Compound	Case	Method	Remark	Result
bare Mo(110) slab	reaction MoCl5 → MoCl4* + Cl* at a full inhibitor layer of 1-hexyne (bound by BuCCH → C6H9* + ½ H2; 5.9 per nm²), less one molecule per cell,, at a gas pressure of 10 Pa, in a 1.54 nm² simulation cell	transition-state theory on r²SCAN+rVV10	not checked against measurements; from a constrained structure, not a true saddle; other bonds change too; the adsorbed precursor is ionized, so this holds only at about one per cell; the inhibitors move aside, over an unknown barrier; the product can fall back, so it assumes a further step that takes 1 s; the rate leaves out the wait in a deeper state, so may be far too fast; the top may be a constrained point on the way into the layer; with estimated vibrations	log10 of the net rate per site in s⁻¹, ignoring competing reactions (250 °C) 4.1; log10 of the net rate per site in s⁻¹, ignoring competing reactions (400 °C) 1.2; log10 of the net rate per site in s⁻¹, ignoring competing reactions (550 °C) -1.6
bare Cu(111) slab	reaction Ru(tmm)(CO)3 → Ru(tmm)(CO)2* + CO* (Ru(tmm)(CO)3 = tricarbonyl(trimethylenemethane)ruthenium) at a full inhibitor layer of CF3COOH (bound by CF3COOH → C2O2F3* + ½ H2; 6.1 per nm²), at a gas pressure of 10 Pa, in a 1.48 nm² simulation cell	transition-state theory on optB88-vdW//r²SCAN+rVV10	not checked against measurements; a surface atom is drawn up, over an unknown barrier; an unconfirmed saddle; the product can fall back, so it assumes a further step that takes 1 s; with estimated vibrations	log10 of the net rate per site in s⁻¹, ignoring competing reactions (150 °C) -28.1; log10 of the net rate per site in s⁻¹, ignoring competing reactions (250 °C) -25.3; log10 of the net rate per site in s⁻¹, ignoring competing reactions (350 °C) -23.3
bare Ru(0001) slab	reaction Ru(cymene)(chd) → Ru(cymene)* + chd* (Ru(cymene)(chd) = (1,3-cyclohexadiene)(p-cymene)ruthenium) at a full inhibitor layer of (dimethylamino)trimethylsilane (bound by SiMe3(NMe2) → SiC5H14N* + ½ H2; 1.9 per nm²), less one molecule per cell,, at a gas pressure of 10 Pa, in a 1.57 nm² simulation cell	transition-state theory on optB88-vdW//r²SCAN+rVV10	not checked against measurements; a spectator ligand has slipped on or left its metal; an unconfirmed saddle; the product can fall back, so it assumes a further step that takes 1 s; with estimated vibrations	log10 of the net rate per site in s⁻¹, ignoring competing reactions (150 °C) -3.3; log10 of the net rate per site in s⁻¹, ignoring competing reactions (250 °C) -2.5; log10 of the net rate per site in s⁻¹, ignoring competing reactions (350 °C) -2.2
amorphous Al2O3 surface with an OH density of 7.2 nm⁻²	reaction O-H* + HfCp2Me2 → O-Hf(C5H5)2Me* + CH4 (HfCp2Me2 = bis(cyclopentadienyl)dimethylhafnium), at a gas pressure of 10 Pa, in a 1.11 nm² simulation cell	transition-state theory on ωB97M-V//r²SCAN+rVV10	r2SCAN+rVV10 missed its lab check on sticking probabilities; includes a surface proton's move; one patch of a glass that a learned potential made; the slab has a lower form	log10 of the net rate per site in s⁻¹, ignoring competing reactions (150 °C) 4.1; log10 of the net rate per site in s⁻¹, ignoring competing reactions (250 °C) 3.4; log10 of the net rate per site in s⁻¹, ignoring competing reactions (350 °C) 2.5; log10 of the net rate per site in s⁻¹, ignoring competing reactions (450 °C) 1.8
amorphous SiO2 surface with an OH density of 4.1 nm⁻²	reaction [C2H2N3]* + HfCl4 → Cl* + [C2H2N3]HfCl3 at a full inhibitor layer of 1,2,4-triazole (bound by triazole + OH* → C2H2N3* + H2O; 3.4 per nm²), at a gas pressure of 10 Pa, in a 1.45 nm² simulation cell	transition-state theory on r²SCAN+rVV10	not checked against measurements; an unconfirmed saddle; one patch of a glass that a learned potential made; the slab has a lower form; with estimated vibrations	log10 of the net rate per site in s⁻¹, ignoring competing reactions (150 °C) -10.1; log10 of the net rate per site in s⁻¹, ignoring competing reactions (250 °C) -5.7; log10 of the net rate per site in s⁻¹, ignoring competing reactions (350 °C) -3.7
bare W(110)	reaction Hf(MeCp)2Me(OMe) → Hf(MeCp)2(OMe)* + Me* (Hf(MeCp)2Me(OMe) = methoxo(methyl)bis(methylcyclopentadienyl)hafnium) at a full inhibitor layer of acetic acid (bound by AcOH → C2H3O2* + ½ H2; 7.4 per nm²), 1.48 nm² cell, gas at 10 Pa	transition-state theory on r²SCAN+rVV10	not checked against measurements; from a constrained structure, not a true saddle; the final products' energy is unknown; with estimated vibrations	log10 of the net rate per site in s⁻¹, ignoring competing reactions (150 °C) -83.0; log10 of the net rate per site in s⁻¹, ignoring competing reactions (250 °C) -68.1; log10 of the net rate per site in s⁻¹, ignoring competing reactions (350 °C) -58.0
a-Si3N4 with 4.3 NH2/nm² and 4.3 NH/nm²	reaction [C5H9O2]* + Hf(NMe2)4 → NMe2* + [C5H9O2]Hf(NMe2)3 (Hf(NMe2)4 = tetrakis(dimethylamido)hafnium) at a full inhibitor layer of pivalic acid (bound by tBuCOOH + NH2* → C5H9O2* + NH3; 3.4 per nm²), at a gas pressure of 10 Pa, in a 1.16 nm² simulation cell	transition-state theory on ωB97M-V//r²SCAN+rVV10	not checked against measurements; from a constrained structure, not a true saddle; its edge-sharing tetrahedra may be unusually reactive; one patch of a glass that a learned potential made; other bonds change too; the final products' energy is unknown; the slab has a lower form; with estimated vibrations	log10 of the net rate per site in s⁻¹, ignoring competing reactions (150 °C) -66.4; log10 of the net rate per site in s⁻¹, ignoring competing reactions (250 °C) -55.0; log10 of the net rate per site in s⁻¹, ignoring competing reactions (350 °C) -47.2
amorphous InGaZnO4 surface with an OH density of 6.9 nm⁻²	reaction [C4H9S]* + HfCl4 → Cl* + [C4H9S]HfCl3 at a full inhibitor layer of butanethiol (bound by BuSH + OH* → C4H9S* + H2O; 5.2 per nm²), less one molecule per cell,, at a gas pressure of 10 Pa, in a 1.16 nm² simulation cell	transition-state theory on r²SCAN+rVV10	not checked against measurements; from a constrained structure, not a true saddle; in the adsorbed product the ligand only bridges to the surface; one patch of a glass that a learned potential made; the products lie above the transition state; the slab has a lower form; the top may be a constrained point on the way into the layer; with estimated vibrations	log10 of the net rate per site in s⁻¹, ignoring competing reactions (150 °C) -0.2; log10 of the net rate per site in s⁻¹, ignoring competing reactions (250 °C) 0.4; log10 of the net rate per site in s⁻¹, ignoring competing reactions (350 °C) 0.1
bare Pt(111)	reaction Ru(tmm)(CO)3 → Ru(tmm)(CO)2* + CO* (Ru(tmm)(CO)3 = tricarbonyl(trimethylenemethane)ruthenium) at a full inhibitor layer of butanethiol (bound by BuSH → C4H9S* + ½ H2; 5.4 per nm²), 1.67 nm² cell, gas at 10 Pa	transition-state theory on r²SCAN+rVV10	not checked against measurements; from a constrained structure, not a true saddle; the final products' energy is unknown; with estimated vibrations	log10 of the net rate per site in s⁻¹, ignoring competing reactions (150 °C) -41.8; log10 of the net rate per site in s⁻¹, ignoring competing reactions (250 °C) -34.2; log10 of the net rate per site in s⁻¹, ignoring competing reactions (350 °C) -29.0
Cu2O(100) with a bridging OH density of 5.6 nm⁻², as a model of the native oxide on Cu	reaction C5H7O2* + H2O → Hacac + OH* at a full inhibitor layer of acetylacetone (enol) (bound by Hacac + OH* → C5H7O2* + H2O; 2.8 per nm²), at a gas pressure of 10 Pa, in a 1.43 nm² simulation cell	transition-state theory on rev-vdW-DF2//r²SCAN+rVV10	r2SCAN+rVV10 missed its lab check on layers' densities and losses; a higher saddle may lie on the way; the saddle covers only part of the step; the top comes before the co-reactant splits	log10 of the net rate per site in s⁻¹, ignoring competing reactions (150 °C) -5.4; log10 of the net rate per site in s⁻¹, ignoring competing reactions (250 °C) -4.3; log10 of the net rate per site in s⁻¹, ignoring competing reactions (350 °C) -3.4; log10 of the net rate per site in s⁻¹, ignoring competing reactions (450 °C) -2.9
amorphous HfO2 surface with an OH density of 6.7 nm⁻²	reaction SiMe3(NHSiMe3) → SiMe3* + NHSiMe3* (SiMe3(NHSiMe3) = hexamethyldisilazane), at a gas pressure of 10 Pa, in a 1.19 nm² simulation cell	transition-state theory on r²SCAN+rVV10	this method missed its lab check on sticking probabilities; a product has no bond to the surface, and might desorb; one patch of a glass that a learned potential made; the product can fall back, so it assumes a further step that takes 1 s; with estimated vibrations	log10 of the net rate per site in s⁻¹, ignoring competing reactions (150 °C) -6.8; log10 of the net rate per site in s⁻¹, ignoring competing reactions (250 °C) -8.6; log10 of the net rate per site in s⁻¹, ignoring competing reactions (350 °C) -9.9; log10 of the net rate per site in s⁻¹, ignoring competing reactions (450 °C) -10.8
amorphous MoO3 slab with a surface OH density of 4.1 per nm², modeling the native oxide on molybdenum	reaction butanal → C4H7O* + H* (by C-H scission), at a gas pressure of 10 Pa, in a 1.46 nm² simulation cell	transition-state theory on r²SCAN+rVV10	this method missed its lab check on sticking probabilities; from a constrained structure, not a true saddle; its electronic state is in doubt; one patch of a glass that a learned potential made; other bonds change too; the product can fall back, so it assumes a further step that takes 1 s; with estimated vibrations	log10 of the net rate per site in s⁻¹, ignoring competing reactions (150 °C) -16.3; log10 of the net rate per site in s⁻¹, ignoring competing reactions (250 °C) -13.4; log10 of the net rate per site in s⁻¹, ignoring competing reactions (350 °C) -11.5; log10 of the net rate per site in s⁻¹, ignoring competing reactions (450 °C) -10.7
model Ru native oxide: disordered RuO2 overlayer on Ru(0001), 3.8 OH per nm²	reaction O-H* + Hf(NMe2)4 → O-Hf(NMe2)3* + HNMe2 (Hf(NMe2)4 = tetrakis(dimethylamido)hafnium) at a full inhibitor layer of acetic acid (bound by AcOH + OH* → C2H3O2* + H2O; 3.8 per nm²), less one molecule per cell,, at a gas pressure of 10 Pa, in a 1.57 nm² simulation cell	transition-state theory on optB88-vdW//r²SCAN+rVV10	not checked against measurements; from a constrained structure, not a true saddle; its electronic state is in doubt; one patch of a glass that a learned potential made; other bonds change too; the reference layer relaxed to a lower form; with estimated vibrations	log10 of the net rate per site in s⁻¹, ignoring competing reactions (150 °C) 4.1; log10 of the net rate per site in s⁻¹, ignoring competing reactions (250 °C) 4.1; log10 of the net rate per site in s⁻¹, ignoring competing reactions (350 °C) 4.0
amorphous Ta2O5 surface with an OH density of 4.7 nm⁻²	reaction O-H* + Mo(NtBu)2(NMe2)2 → O-Mo(NtBu)2(NMe2)* + HNMe2 (Mo(NtBu)2(NMe2)2 = bis(tert-butylimido)bis(dimethylamido)molybdenum), at a gas pressure of 10 Pa, in a 1.27 nm² simulation cell	transition-state theory on rev-vdW-DF2//r²SCAN+rVV10	this method missed its lab check on sticking probabilities; a lower, reacted state exists; an upper limit; crowded by its periodic images; no saddle was found; one patch of a glass that a learned potential made; the slab has a lower form	log10 of the net rate per site in s⁻¹, ignoring competing reactions (150 °C) 4.2; log10 of the net rate per site in s⁻¹, ignoring competing reactions (250 °C) 4.1; log10 of the net rate per site in s⁻¹, ignoring competing reactions (350 °C) 4.1; log10 of the net rate per site in s⁻¹, ignoring competing reactions (450 °C) 4.0
pristine C54-TiSi2(001)	reaction Hf(NMe2)4 → Hf(NMe2)3* + NMe2* (Hf(NMe2)4 = tetrakis(dimethylamido)hafnium) at a full inhibitor layer of bis(dimethylamino)dimethylsilane (bound by SiMe2(NMe2)2 → SiC4H12N* + C2H6N*; 1.3 per nm²), less one molecule per cell,, at a gas pressure of 10 Pa, in a 1.57 nm² simulation cell	transition-state theory on rev-vdW-DF2//r²SCAN+rVV10	not checked against measurements; the product can fall back, so it assumes a further step that takes 1 s; the slab has a lower form; with estimated vibrations	log10 of the net rate per site in s⁻¹, ignoring competing reactions (150 °C) -0.2; log10 of the net rate per site in s⁻¹, ignoring competing reactions (250 °C) 0.1; log10 of the net rate per site in s⁻¹, ignoring competing reactions (350 °C) 0.3
hydroxylated m-ZrO2(-111) with 4.5 bridging OH/nm²	reaction RuCpEt(CO)2 → Ru(C5H5)Et(CO)* + CO (RuCpEt(CO)2 = dicarbonyl(cyclopentadienyl)(ethyl)ruthenium), at a gas pressure of 10 Pa, in a 1.33 nm² simulation cell	transition-state theory on rev-vdW-DF2//r²SCAN+rVV10	this method missed its lab check on sticking probabilities; with estimated vibrations	log10 of the net rate per site in s⁻¹, ignoring competing reactions (150 °C) -15.8; log10 of the net rate per site in s⁻¹, ignoring competing reactions (250 °C) -13.0; log10 of the net rate per site in s⁻¹, ignoring competing reactions (350 °C) -11.1; log10 of the net rate per site in s⁻¹, ignoring competing reactions (450 °C) -9.7
AlN(0001) with 0.75 ML NH2 + 0.25 ML NH3 on the surface Al atoms	reaction NH2* + aniline → NHPh* + NH3, at a gas pressure of 10 Pa, in a 1.00 nm² simulation cell	transition-state theory on optB88-vdW//r²SCAN+rVV10	r2SCAN+rVV10 missed its lab check on sticking probabilities; a higher saddle may lie on the way; other bonds change too; the polar slab has an unscreened field; the saddle may be that of another motion	log10 of the net rate per site in s⁻¹, ignoring competing reactions (150 °C) -13.6; log10 of the net rate per site in s⁻¹, ignoring competing reactions (250 °C) -11.1; log10 of the net rate per site in s⁻¹, ignoring competing reactions (350 °C) -9.4; log10 of the net rate per site in s⁻¹, ignoring competing reactions (450 °C) -8.2
bare Co(0001)	reaction Ru(EtCp)2 → Ru(EtCp)* + EtCp* (Ru(EtCp)2 = bis(ethylcyclopentadienyl)ruthenium) at a full inhibitor layer of butanethiol (bound by BuSH → C4H9S* + ½ H2; 6.1 per nm²), less one molecule per cell,, 1.47 nm² cell, gas at 10 Pa	transition-state theory on rev-vdW-DF2//r²SCAN+rVV10	not checked against measurements; a structure isn't fully relaxed; a surface atom is drawn up, over an unknown barrier; an inhibitor lifts off the surface, over an unknown barrier; from a constrained structure, not a true saddle; includes a rearrangement of the surface; the final products' energy is unknown; the inhibitors move aside, over an unknown barrier; with estimated vibrations	log10 of the net rate per site in s⁻¹, ignoring competing reactions (150 °C) -58.4; log10 of the net rate per site in s⁻¹, ignoring competing reactions (250 °C) -47.5; log10 of the net rate per site in s⁻¹, ignoring competing reactions (350 °C) -40.0
bare TiN(100)	reaction [C5H9O2]* + MoCl5 → Cl* + [C5H9O2]MoCl4* at a full inhibitor layer of pivalic acid (bound by tBuCOOH → C5H9O2* + ½ H2; 3.9 per nm²), less one molecule per cell,, 1.78 nm² cell, gas at 10 Pa	transition-state theory on rev-vdW-DF2//r²SCAN+rVV10	not checked against measurements; each molecule is taken to wait as the bound ion; from a constrained structure, not a true saddle; the adsorbed precursor is ionized, so this holds only at about one per cell; the final products' energy is unknown; with estimated vibrations	log10 of the net rate per site in s⁻¹, ignoring competing reactions (250 °C) -19.2; log10 of the net rate per site in s⁻¹, ignoring competing reactions (400 °C) -15.4; log10 of the net rate per site in s⁻¹, ignoring competing reactions (550 °C) -13.0